* clean Cu(111) vs. SiOCH modelled as methylated a-SiO2 with 2.8 Si-CH3/nm² and 1.4 OH/nm², initial uptake of RuO4 after the inhibitor 3-hexyne (100 Pa; a full layer wherever it stays), precursor at 10 Pa: transition-state theory on rev-vdW-DF2//r2SCAN+rVV10 (no better than guessing on published processes) (remark: this method missed its lab check on sticking probabilities; first steps on ideal surfaces, not a film's selectivity; one patch of a glass that a learned potential made; the slab may have a lower form; this approach missed its lab check on selectivity; uptake on Cu(111) may be too high; uptake on SiOCH may be too low) log10 of the uptake rate on Cu(111) over that on SiOCH (150 °C) 13.8, log10 of the uptake rate on Cu(111) over that on SiOCH (250 °C) 11.9, log10 of the uptake rate on Cu(111) over that on SiOCH (350 °C) 10.6